First-principles data

With r2SCAN meta-GGA, we obtain for Sr2Pt7GaP3 (space group I-4m2) a D(EF) of 0.34 per eV per atom.
With r2SCAN meta-GGA, we obtain for Y2AgIn (space group Fm-3m) a bulk modulus K of 68 GPa.
With r2SCAN+rVV10, we obtain for ZnHPO4·H2O (space group P-1, #2) a zinc 3d occupation number per atom of 10, an occupied Zn 3d band center relative to the valence band maximum of -3.73 eV, a hydrogen 1s occupation number per atom of 0.4, an occupied H 1s band center relative to the valence band maximum of -7.43 eV, a phosphorus 3p occupation number per atom of 1.1 and an occupied P 3p band center relative to the valence band maximum of -5.35 eV.
With r2SCAN meta-GGA, we obtain for Co1 Sn1 Y1 (space group Pnma, #62) a Vzz at the Sn nucleus of 4.89 ×10²¹ V/m² and an asymmetry parameter η of the Sn EFG tensor of 0.78.
With r2SCAN meta-GGA, we obtain for Al2 Ge1 Sc1 (space group I4/mmm, #139) an average Bader volume of Sc of 11.2 Å^3, an average Bader volume of Al of 17.5 Å^3 and an average Bader volume of Ge of 23.2 Å^3.
Calculations on Ti2Ni4Ga3 (space group C2/m) with r2SCAN meta-GGA yield a 3d-projected local density of states at the Fermi level per eV per titanium atom of 0.97, a 3d-projected local density of states at the Fermi level per eV per nickel atom of 0.59, a 4s-projected local density of states at the Fermi level per eV per gallium atom of 0.019 and a 4p-projected local density of states at the Fermi level per eV per gallium atom of 0.24.
With HSE06 hybrid DFT, we obtain for Ag5 Bi2 O6 (space group P-31m, #162) a calculated band gap of 0.00 eV.
With r2SCAN+U, we obtain for FeHfF6 (space group Immm) an electron effective mass for density of states calculations of 12 mₑ, an effective density of states in the conduction band at 300 K of 9.9e+20 per cm³, an energy difference from the first conduction band to the next with the same spin of 0.08 eV, a hole effective mass mp* of 33 mₑ, a mh* (DOS) of 18 mₑ and a Nv at 300 K of 1.9e+21 per cm³.
With r2SCAN+rVV10, we obtain for C18H18ClNOS (space group P-1, #2) a calculated band gap of 2.39 eV.
Calculations on Bi1 F6 Li1 Zn1 (space group P-31c, #163) with r2SCAN shifted to the HSE06 gap yield a long-wavelength index of refraction of 1.63, an ε_inf of 2.66, an index of refraction at 589 nm of 1.65, a zero-frequency electronic birefringence Δn(0) of 0.009, a Δn at 589 nm of 0.010 and a Vd of 44.
Calculations on Hf2 Zr1 (space group Cmcm, #63) with r2SCAN meta-GGA yield a modulus of elasticity in shear of 54.7 GPa, a Young's modulus (Y) of 140 GPa, a ν of 0.28, a density ρ of 10.9 g/cm³, a modulus of hydrostatic compression of 106 GPa and an A^U of 0.05.
Calculations on iron(II) ultraphosphate (space group P-1, #2) with r2SCAN+U yield a magnetic moment of 0.00 μ_B/atom.
With r2SCAN+rVV10, we obtain for C11H9BrN2O2 (space group P-1, #2) a mean Bader charge on carbon atoms of 0.32 e, a mean Bader charge on hydrogen atoms of 0.19 e, a mean Bader charge on oxygen atoms of -1.22 e, a mean Bader charge on nitrogen atoms of -1.32 e and a mean Bader charge on bromine atoms of -0.11 e.
With r2SCAN meta-GGA, we obtain for Co4 Ta1 Ti5 (space group P4/mmm, #123) a nearest-neighbour bond length d(Ti–Co) of 2.58 Å and a nearest-neighbour bond length d(Ti–Ta) of 2.88 Å.
Calculations on barium hexafluorozirconate (space group Cmme, #67) with r2SCAN meta-GGA yield a bulk modulus K of 64 GPa.
With r2SCAN+rVV10, we obtain for Bi1 La4 Te3 (space group Cmmm, #65) a mean Bader charge on lanthanum atoms of 1.51 e, a mean Bader charge on bismuth atoms of -1.65 e and a mean Bader charge on tellurium atoms of -1.47 e.